DFT results

Calculations on MnFe2Pt (Pmm2) with revTPSS yield a density of states N(E) averaged over approximately EF ± 0.2 eV of 0.742 states/eV per atom, a spin polarisation near the Fermi level of -34.18 % and a largest atomic spin magnetic moment of 3.424 Bohr magnetons. With r2SCAN, we obtain for Sn₂NiCu₄Ag (Pm) an average volume per atom of 14.6 Å3/atom. With r2SCAN, we obtain for CsCl-type CaHg (Pm-3m) an average volume per atom of 26.5 Å3/atom. With PBE+U, we obtain for V₂Ti₄Ca₂O₁₃ (C2/m) an average volume per atom of 12.5 Å3/atom. With PBEsol, we obtain for cubic ZrCoF₆ (Fm3̄m) a spin polarisation near the Fermi level of -100 % and a largest atomic spin magnetic moment of 2.562 Bohr magnetons. Calculations on CsPbI2Br (Pmmm) (started as P21/m) with r2SCAN (remark: doubtful: it includes the strain energy of another functional's geometry) yield a ΔE relative to Pmmm of 0.05 meV per atom. Calculations on Pb2ZrNbO6 (P4/mmm) (+3% uniaxial strain along [001], other dimensions held) with PBEsol yield a mean nearest-neighbour (NN) spacing of 2.211 Å, a shortest bond length from O to its first coordination sphere of 2.038 Å and a maximum first-shell bond length around oxygen of 2.167 Å. Calculations on WNbGe₂Si₂ (Cm) (under biaxial strain of +2% in the (001) plane, other dimensions fixed) with SevenNet-l3i5 (machine-learned potential) yield an elastic strain energy of 14.42 meV per atom and an average in-plane stress (tensile positive) of 7.316 GPa. With PBEsol, we obtain for CoPd (R3̄m) (remark: not the ground state) a net magnetic moment μ of 0.00 μ_B/atom. In the lab, CoPd (Fm-3m) shows a saturation moment per atom of 1.16 μB (extrapolated to 0 K and infinite field, magnetic induction). Calculations on W₂GaCuO₈ (P2) (-1.5% (001) biaxial strain) with PBEsol yield an average volume per atom of 10.4 Å3/atom. Calculations on GeSiO4 (C2) with r2SCAN yield a theoretical lowest direct bandgap of 4.948 eV. With BLYP, we obtain for MoTi₃Si₈ (Amm2) a density of states N(E) averaged over approximately EF ± 0.4 eV of 0.469 states/eV per atom.